{"formula": "clean β-Si3N4(0001) surface", "case": "band of the antisymmetric deformation of CH3 bonded to Si (mixed with the umbrella of CH3 bonded to N; 5 modes per cell) at the reacting site after the step SiMe3(NMe2) → SiMe3* + NMe2*, 1.5 nm² cell", "xc": "r²SCAN+rVV10", "remark": "such values missed their lab check in r2SCAN+rVV10; the product may have lower forms", "harmonic frequency ω of the band's lowest-frequency mode [cm-1]": 1407, "highest harmonic frequency in the band [cm-1]": 1447, "harmonic wavenumber for polarization perpendicular to the surface [cm-1]": 1427, "harmonic wavenumber ν̃ probed by an in-plane electric field [cm-1]": 1410}
{"formula": "clean Rh(111)", "case": "band of the skeletal bend at CH bonded to two C and Rh (the 2nd highest in wavenumber of 3 such; 2 modes per cell) at the reacting site before the step C5H5* + H* → CpH (earlier: CpH dissociates at a bond to H), 1.0 nm² cell", "xc": "r²SCAN+rVV10", "remark": "such values missed their lab check in r2SCAN+rVV10", "harmonic frequency ω of the band's lowest-frequency mode [cm-1]": 591, "highest harmonic frequency in the band [cm-1]": 615}
{"formula": "clean Si0.25Ge0.75(001) with the 2×1 reconstruction", "case": "band of the rock of CH3 bonded to Si (mixed with the wag of SiH2 bonded to C and Si; 2 modes per cell) at the reacting site after the step SiH3CH3(g) → SiH2CH3* + H* (at the two atoms of one dimer (bare Si and bare Si)), 2.5 nm² cell", "xc": "r²SCAN+rVV10", "remark": "the product may have lower forms", "harmonic frequency ω of the band's lowest-frequency mode [cm-1]": 864, "highest harmonic frequency in the band [cm-1]": 885, "harmonic wavenumber for polarization perpendicular to the surface [cm-1]": 864, "harmonic wavenumber ν̃ probed by an in-plane electric field [cm-1]": 870}
{"formula": "bare Ir(111)", "case": "band of the Ge-H stretch of GeH3 bonded to Ir (2 modes per cell) at the reacting site after the step GeH4 → GeH3* + H*, 1.0 nm² cell", "xc": "r²SCAN+rVV10", "remark": "such values missed their lab check in r2SCAN+rVV10; the product may have lower forms", "harmonic frequency ω of the band's lowest-frequency mode [cm-1]": 2070, "highest harmonic frequency in the band [cm-1]": 2091}
{"formula": "hydroxylated α-Al2O3(0001), with 15.3 bridging OH per nm²", "case": "band of the umbrella of CH3 bonded to Si (2 modes per cell) at the reacting site after the step O-H* + O-SiMe2(NMe2)* → (O)2SiMe2* + HNMe2 (earlier: SiMe2(NMe2)2 binds at O-H and loses NMe2 as HNMe2), 1.4 nm² cell", "xc": "r²SCAN+rVV10", "remark": "such values missed their lab check in r2SCAN+rVV10; the product may have lower forms", "harmonic frequency ω of the band's lowest-frequency mode [cm-1]": 1259, "highest harmonic frequency in the band [cm-1]": 1265, "harmonic wavenumber for polarization perpendicular to the surface [cm-1]": 1265, "harmonic wavenumber ν̃ probed by an in-plane electric field [cm-1]": 1259}
{"formula": "clean Mo(110)", "case": "band of the antisymmetric deformation of CH3 bonded to N (the lower in wavenumber of 2 such; 2 modes per cell) at the reacting site after the step SiMe3(NMe2) → SiMe3* + NMe2*, 1.1 nm² cell", "xc": "r²SCAN+rVV10", "remark": "such values missed their lab check in r2SCAN+rVV10; the product may have lower forms", "harmonic frequency ω of the band's lowest-frequency mode [cm-1]": 1374, "highest harmonic frequency in the band [cm-1]": 1392}
{"formula": "hydroxylated (101) face of α-cristobalite SiO2 with 4.9 OH nm⁻² present as single silanols", "case": "band of the antisymmetric C-H stretch of CH3 bonded to N (the higher in wavenumber of 2 such; 3 modes per cell) at the reacting site after the step O-SiMe3* + ZrCp(NMe2)3 → O-Zr(C5H5)(NMe2)2* + SiMe3(NMe2) (earlier: SiMe3(NMe2) binds at O-H and loses NMe2 as HNMe2), 1.6 nm² cell", "xc": "r²SCAN+rVV10", "remark": "such values missed their lab check in r2SCAN+rVV10; the product may have lower forms", "harmonic frequency ω of the band's lowest-frequency mode [cm-1]": 3080, "highest harmonic frequency in the band [cm-1]": 3107}
{"formula": "bare Cu(100)", "case": "band of the C-H stretch of CH3 bonded to N (2 modes per cell) at the reacting site after the step SiMe3(NMe2) → SiMe3* + NMe2*, 1.0 nm² cell", "xc": "r²SCAN+rVV10", "remark": "such values missed their lab check in r2SCAN+rVV10; the product may have lower forms", "harmonic frequency ω of the band's lowest-frequency mode [cm-1]": 2963, "highest harmonic frequency in the band [cm-1]": 2969}